Calculated properties

crystal, symmetry, system, theory, remark, result
wurtzite AlN, -, "Sr_Al, charge +1, spin 1, about Cs symmetry, nucleus: Al with 4 N at 1.85 to 1.94 Å, 1.94 Å from the atom with the most spin, mean of 2 alike", HSE06, the isotropic part lacks core polarization, principal ²⁷Al hyperfine coupling of smallest magnitude -9.34 MHz; aluminum-27 A-tensor principal value ranked second by magnitude -10.4 MHz; ²⁷Al principal hyperfine constant A_ii (largest in magnitude) -10.7 MHz
gas-phase dissociative electron attachment e⁻ + VCl3(OSiMe3) → VCl2(OSiMe3)⁻ + Cl, -, -, PBE0-D3(BJ)//ωB97X-D3(BJ), not checked against measurements, thermodynamic threshold energy at 0 K 1.02 eV
reaction Ru(dmpd)2* → Ru(CH3C(CH)CHC(CH2)CH3)(dmpd)* + H* on Ru(0001) precovered with 7.5 O per nm², -, "1.59 nm² cell, dmpd: 2,4-dimethylpentadienyl", rev-vdW-DF2, this method missed its lab check on clean surfaces' barriers; any barrier to entering the layer is left out, energy of the activated complex relative to the reactant in the gas phase -0.78 eV
bixbyite In2O3, Ia-3, "Te on O's site, net spin 1 μB at charge +3 and 0 μB at charge +2, in a metastable form at charge +3", HISS, it has rearranged away from the named sites; one charge is never the lowest (negative U); such values missed their lab check, "vertical transition energy for radiative electron capture, initial charge state +3 1.21 eV; vertical absorption energy for exciting an electron from the defect at charge +2 to the conduction band 3.46 eV"
Ti-O bond breaking by HF2⁻(aq) in TiO2 modeled as a Ti(OH)3-OTi(OH)3 cluster, -, "3 further explicit waters, etchant at 1 mol/L, a path on which the metal first binds the new group", ωB97M-V/C-PCM//B3LYP-D4, "this method missed its lab check; the change with temperature is unreliable; the metal has fewer neighbors than in many solids, so may react far more easily than its film; the metal may hold too few waters; ωB97M-V's barriers on metals are below measured ones; forms with a further bridge, which can be much lower, were left out", log10 of the reaction rate per bond in 1/s from the Eyring equation at 80 °C with 1 M etchant 8.6
sigma-5 (310)[001] symmetric tilt grain boundary in fcc Ir with Ta impurity, -, "substituting on the most open Ir site, one solute atom per 0.94 nm²", r²SCAN, this method missed its lab check, energy of the segregated solute minus that of the solute on a substitutional site in bulk Ir -0.14 eV
amorphous In-Ga-Zn oxide (In:Ga:Zn = 1:1:4), -, "O vacancy holding one H (charge 0; as H on metal; the missing O was bonded to 1 Ga and 2 Zn; nearest metals Zn at 1.7 Å, Ga at 1.8 Å, Zn at 2.1 Å, Zn at 3.1 Å and Zn at 3.2 Å)", LAK on r2SCAN geometries, not checked against measurements; a learned potential made the glass; it may ionize in a larger cell; this form is never the stable one in HSE06, "rms EPR linewidth ΔB_rms (whole pattern, In, Ga and H hyperfine structure) 118.2 mT; standard deviation σ of the entire In, Ga and H hyperfine pattern in ESR after removing the nucleus with the largest contribution 13.4 mT; PR_spin (fraction of cell, ≈160 atoms) 0.034"
interstitial H in amorphous In-Sn-Zn oxide (In:Sn:Zn = 4:1:1), -, 150-atom sample no. 3, r2SCAN + transition-state theory, a learned potential made the glass; not checked against measurements, isotope ratio of diffusion coefficients D_H/D_D at T = 100 °C 2.4; isotope ratio of diffusion coefficients D_H/D_D at T = 200 °C 1.7; isotope ratio of diffusion coefficients D_H/D_D at T = 300 °C 1.4; isotope ratio of diffusion coefficients D_H/D_D at T = 400 °C 1.2